Calculated properties

| crystal | space group | system | functional | remark | result |
|---|---|---|---|---|---|
| amorphous In-Ga-Zn oxide (In:Ga:Zn = 10:1:1) | - | O atom (bonded to 3 In; 2.93 Å from the defect) at an O vacancy holding one H (charge +1; as H on metal; the missing O was bonded to 3 In; nearest metals In at 1.8 Å, In at 2.2 Å, In at 2.3 Å, In at 3.2 Å and In at 3.6 Å) | DFT-r2SCAN | such values missed their lab check; a learned potential made the glass | quadrupole coupling C_Q of ¹⁷O 5.84 MHz; field-gradient asymmetry η 0.36 |
| diamond cubic silicon | Fd-3m, No. 227 | (B_{Si} + Mn_{i}) complex, charge 0, spin 2, about Cs symmetry, nucleus: Si with 4 Si at 2.35 to 2.46 Å and 1 Mn at 2.46 Å, 2.46 Å from the atom with the most spin, mean of 2 alike | DD-PBE0 on HSE06 geometries | - | net spin on the atom (in its Voronoi cell) 0.081 electrons |
| isolated neutral Xe–Cs diatomic system | - | lowest electronic state found, relative to the separate atoms | scalar-relativistic MP2 | not checked against measurements | interaction energy (2.6 Å apart) 3.114 eV; interaction energy (2.8 Å apart) 1.707 eV; interaction energy (3 Å apart) 0.922 eV; interaction energy (3.25 Å apart) 0.421 eV; interaction energy (3.5 Å apart) 0.193 eV; interaction energy (3.75 Å apart) 0.092 eV |
| TiN (titanium mononitride) | Fm-3m, No. 225 | B_{i} center, most stable site, B taken from B2H6 with release of H2 | PBEsol on rescaled r²SCAN geometries | not checked against measurements | solution energy (without zero-point energy) 4.76 eV; solution energy (with zero-point energy from r2SCAN) 4.45 eV |
| gas-phase reaction HfCl3(NHiPr) → HfCl3 + NHiPr | - | - | a collision-limit estimate on CCSD(T)//PBE0-D3(BJ) | not checked against measurements | log10 of an upper bound on the high-pressure rate constant in s⁻¹ (200 °C) -28.5; log10 of an upper bound on the high-pressure rate constant in s⁻¹ (300 °C) -20.0; log10 of an upper bound on the high-pressure rate constant in s⁻¹ (400 °C) -14.1 |
| θ-CuAl2 symmetric tilt grain boundary (101)[010] with substitutional Ta on Al sites | - | 1.08 solute atoms per nm² | RPBE | not checked against measurements; a lower structure of the clean boundary exists | segregation energy from the same sort of site in bulk CuAl2 (negative if bound) (most stable site) -0.13 eV |
| H2O adsorbed on bare diamond(100), with symmetric dimers (2×1) | - | coverage 0.99 per nm², reacted: split into OH (on C) and H (on C), 1 O-H bond opened | HSE06-D3//r²SCAN+rVV10 | the same calculation in r2SCAN+rVV10 missed its lab check; other products may be lower | reactive adsorption energy from the gas (negative if exothermic) -3.33 eV |
| Zn adatom on a free-standing 1T-ZrS2 monolayer containing a single top-layer S vacancy | - | - | RPBE on r²SCAN+rVV10 geometries | the same calculation in r2SCAN+rVV10 missed its lab check | binding energy (at its deepest site, against the free atom, positive if bound) 0.39 eV; energy relative to the free atom (at the transition state for passing through) 1.65 eV; energy relative to an adatom on the pristine sheet (at its deepest site) -0.79 eV; energy relative to an adatom on the pristine sheet (at the transition state for passing through) 1.26 eV |
| interstitial molecular O2 in low-density amorphous InGaZnO4 (ρ = 5.24 g/cm³) | - | at a site beside a void where it rests at charge 0 as a triplet O2 molecule, with O bonded to no metal, and O bonded to no metal | DFT-HSE06 | a learned potential made the glass; not checked against measurements, and a related check on crystals missed; one site in one model; includes a lasting rearrangement of the glass | effective correlation energy U -0.57 eV |
| rutile stannic oxide | P4_2/mnm, No. 136 | N_{O} center, charge +1, spin 1, about Cs symmetry, nucleus: Sn with 5 O at 1.97 to 2.07 Å and 1 N at 2.14 Å, 2.14 Å from the atom with the most spin | DFT-HSE06 | this charge is never the stable one | net spin on the atom (in its Voronoi cell) -0.009 electrons; net s spin on the atom (in its PAW sphere) -0.009 electrons; net p spin on the atom (in its PAW sphere) -0.012 electrons; net d spin on the atom (in its PAW sphere) 0.002 electrons; net f spin on the atom (in its PAW sphere) 0.005 electrons |
| oxidative attack of HO2⁻ on the Si–Si bond of the Si(OH)3–SiH3 cluster model of Si in water | - | 3 further explicit waters, etchant at 1 mol/L, multistep oxidation | ωB97M-V/SMD//B3LYP-D4 | this method missed its lab check; the change with temperature is unreliable | Gibbs energy barrier at 80 °C (largest rise from the reactants or any minimum reached first) 32.0 kJ/mol; log10 of the Eyring rate per bond in s⁻¹ (80 °C, 1 mol/L of etchant) 8.1 |
| amorphous InGaZnO_x (In/Ga/Zn molar ratio 2/1/1) | - | O atom (neighbours Ga at 1.88 Å (which has 3 O), In at 2.15 Å (6 O), In at 2.16 Å (5 O); 2.87 Å from the defect) at an O vacancy (charge +1; the missing O was bonded to 1 In and 2 Ga; nearest metals Ga at 1.8 Å, In at 2.0 Å, Ga at 2.2 Å, Zn at 3.4 Å and In at 3.6 Å) | LAK on r²SCAN geometries | a learned potential made the glass; this form is never the stable one in HSE06 | net s spin on the atom (in its PAW sphere) 0.006 electrons; net p spin on the atom (in its PAW sphere) 0.044 electrons |
| a single Ag adatom on bare GaN(10-10) | - | - | r²SCAN+rVV10 | - | distance to the nearest N atom (at its lowest site) 2.23 Å; height above the clean surface's outermost atom (at its lowest site) 1.74 Å; Bader charge (at its lowest site) 0.14 e; magnitude of its Hirshfeld spin moment (at its lowest site) 0.44 μB |
| gas-phase dissociative electron attachment e⁻ + acac → CH3CCHC(O)CH3⁻ + O | - | parent molecule: the neutral radical of the acetylacetonato ligand | PBE0-D3(BJ)//ωB97X-D3(BJ) | not checked against measurements | thermochemical threshold energy at 0 K 4.12 eV |
| isolated neutral Ge–Cs diatomic system | - | lowest electronic state found, relative to the separate atoms | scalar-relativistic LDA | not checked against measurements | interaction energy (0.3 Å apart) 10299.7 eV; interaction energy (0.35 Å apart) 6977.7 eV; interaction energy (0.4 Å apart) 4869.3 eV; interaction energy (0.45 Å apart) 3421.5 eV; interaction energy (0.5 Å apart) 2477.5 eV; interaction energy (0.6 Å apart) 1400.7 eV |
| alpha-Al2O3 | R-3c | Y on Al's site, charge +1, spin 1/2, about C1 symmetry, nucleus: Al with 6 O at 1.84 to 1.96 Å, 1.94 Å from the atom with the most spin | r²SCAN on HSE06 geometries | the isotropic part lacks core polarization | isotropic ²⁷Al hyperfine coupling a -14.2 MHz; axial ²⁷Al hyperfine coupling b (A∥ = a + 2b) 1.28 MHz |
| step in which adsorbed Co(C2H5)Cl and adsorbed H react to give adsorbed CoCl and adsorbed C2H6 on Al/Co-terminated CoAl(110) | - | - | RPBE//rev-vdW-DF2 | the program warned about an electronic state; only an estimate, as no saddle converged | activation barrier from the separately adsorbed reactants 0.17 eV |
| hydroxylated monoclinic ZrO2(-111), with 4.5 bridging OH per nm² | - | I atom (bonded to 2 Zr of the surface) of reacted SiH2I2 (split into SiH2 (on O and Zr), I (on Zr) and I (with no bond to the surface)), coverage 0.75 per nm² | r²SCAN+rVV10 | other products may be lower | shortest bond length I-Zr (to the surface) 3.17 Å; longest bond length I-Zr (to the surface) 3.20 Å; height above the adsorbate-free surface's top heavy atom 1.0 Å |
| α-AlF3(01-12) with one added AlF3 unit | - | reaction AlI2* + F* → AlFI2(g) at the added Al atom (originally bonded to 5 F), 1.92 nm² cell | RPBE//r²SCAN+rVV10 | not checked against measurements; a state may be metastable | desorption energy of the etch product 1.15 eV |
| clean Si(001)-2×1, strained by −1.5% in its plane | - | reaction Bi (second layer) + Si (top layer) → Bi (top layer) + Si (second layer) (direct exchange between the top two layers; the two bonded atoms swap places directly, with no adatom or vacancy to help), 2.29 nm² cell | transition-state theory on HSE06-D3(BJ)//r²SCAN+rVV10 | not checked against measurements; its electronic state is in doubt | log10 of the rate constant of crossing the barrier in s⁻¹ (from an intermediate, 400 °C) 8.3; log10 of the rate constant of crossing the barrier in s⁻¹ (from an intermediate, 600 °C) 9.5; log10 of the rate constant of crossing the barrier in s⁻¹ (from an intermediate, 800 °C) 10.2; log10 of the rate constant of crossing the barrier in s⁻¹ (from an intermediate, 1000 °C) 10.7 |
| unsupported (111) nanosheet comprising 5 cationic layers of c-HfO2 (Fm-3m) | - | bare, held to its symmetry | r²SCAN+rVV10 | not checked against measurements; keeps its phase only while its symmetry is held | mean cation Bader charge in cation layer 1 (counted from the surface, mean of both faces) 2.68 e; mean cation Bader charge in cation layer 2 (counted from the surface, mean of both faces) 2.70 e; mean cation Bader charge in cation layer 3 (counted from the surface, mean of both faces) 2.70 e |
| isolated neutral O–Fe diatomic system | - | lowest electronic state found, head-on collision, by centre-of-mass energy | scalar-relativistic Hartree-Fock | not checked against measurements | distance of closest approach (at 3 eV) 1.347 Å; distance of closest approach (at 10 eV) 1.171 Å; distance of closest approach (at 30 eV) 0.968 Å; distance of closest approach (at 100 eV) 0.727 Å; distance of closest approach (at 300 eV) 0.550 Å; distance of closest approach (at 1000 eV) 0.3761 Å |
| Ta(NH2)Cl4* dissociation to Ta(NH)Cl4* + H* over ε-TaN(10-11) with N termination | - | - | r²SCAN+rVV10//rev-vdW-DF2 | this method puts whole depositions too far uphill; a bond is so stretched that an adsorbate may be little more than its pieces | reaction energy (each species adsorbed separately) -1.12 eV |
| CdF2(111) | - | reaction Cd(CH3)* + F* + Al(CH3)3(g) → Cd(CH3)2* + AlF(CH3)2(g) at a top Cd atom (originally bonded to 7 F), 1.50 nm² cell | RPBE//r²SCAN+rVV10 | not checked against measurements; a state may be metastable | reaction energy of the ligand's uptake 0.66 eV |